ZrSn2Se4 (R-3m)
functional: r2SCAN+rVV10
net magnetization: 0.00 Bohr magnetons per atom

Ti2W (P-3m1)
functional: r2SCAN+rVV10
crystal density: 9.55 g/cm³
decomposition energy (negative if stable): 51 meV atom⁻¹
E_coh: 6.06 eV atom⁻¹
DOS at the Fermi level: 1.02 per eV per atom

Mg5Ga3 (101) surface (I4/mcm)
functional: r2SCAN meta-GGA
work function: 3.77 eV

Cr2RuB12 (Pnnm)
functional: r2SCAN meta-GGA
mean atomic volume: 7.6 Å3/atom